| formula | space group | system | functional | remark | top optical phonon [cm⁻¹] |
|---|---|---|---|---|---|
| Ba2CrNbO6 | Fm-3m | - | WC | not the ground state; without LO-TO splitting | 741 |
| C$_{16}$H$_{15}$ | P-1 | P = 0.5 GPa | r2SCAN+D3(BJ) | without LO-TO splitting | 3184 |
| Pd2CoNiGe2 | P-4m2 | - | MACE-MPA-0 (machine-learned potential) | without LO-TO splitting | 277 |
| Au2CuGe4 | R-3m | - | PBEsol | without LO-TO splitting | 227 |
| C$_{23}$H$_{12}$F$_3$NO$_6$Se$_4$ | P-1 | - | rVV10 | without LO-TO splitting | 3174 |
| Pb$_3$Hg$_5$S$_7$Se | P3m1 | - | PET-OMat-S (machine-learned potential) | without LO-TO splitting | 249 |
| Al$_6$N$_5$Sb | R3 | - | PET-OMAD-S (machine-learned potential) | without LO-TO splitting | 677 |
| Sr$_2$Au$_3$ZnGa$_4$ | P-4m2 | - | r2SCAN | without LO-TO splitting | 181 |
| LaCoSn$_6$ | P4/mmm | - | HSE06 | without LO-TO splitting | 164 |
| PdPtZnTe$_6$ | P312 | - | MACE-MPA-0 (machine-learned potential) | without LO-TO splitting | 155 |
| CsNa$_2$Bi | R-3m | - | r2SCAN | without LO-TO splitting | 172 |
| Mo4IrRhCu2 | P4/mmm | - | PBEsol | without LO-TO splitting | 224 |
| TiAg$_2$Al | P4/mmm | keeping the TiCu$_2$Al lattice | EAM (force field) | doubtful: it relaxed to a cell whose proportions differ from the given one's by over 8%; without LO-TO splitting | 336 |
| C$_8$H$_{28}$F$_6$N$_2$O$_4$V$_2$ | P-1 | P = 0.5 GPa | PET-OMat-S+D3(BJ) (machine-learned potential) | without LO-TO splitting | 3182 |
| LiTmNiSn | F-43m | - | PET-OMat-S (machine-learned potential) | without LO-TO splitting | 367 |
| NbRu$_5$NiAl$_5$ | I-4m2 | - | SevenNet-l3i5 (machine-learned potential) | without LO-TO splitting | 325 |
| Au$_2$HgGeS$_3$Se | Cm | - | PBEsol | without LO-TO splitting | 366 |
| In$_2$GaPAs$_2$ | Pm | - | PET-OMAD-S (machine-learned potential) | without LO-TO splitting | 336 |
| CdPb2Br6 | R-3m | - | rVV10 | without LO-TO splitting | 154 |
| Ca$_5$PdAg$_4$ | P4/mmm | - | PET-OMAD-S (machine-learned potential) | without LO-TO splitting | 217 |
| ordered IrGa$_{0.2}$Al$_{0.8}$ | P4/mmm | - | HSE06 | without LO-TO splitting | 451 |
| Ta4Mo3 | P6/mmm | - | PET-MAD-S 1.6 (machine-learned potential) | without LO-TO splitting | 336 |
| rorisite (CaFCl) | P4/nmm | - | PBEsol | without LO-TO splitting | 339 |
| Sc$_5$GaAs$_6$ | P4/mmm | - | PET-OMAD-S (machine-learned potential) | without LO-TO splitting | 245 |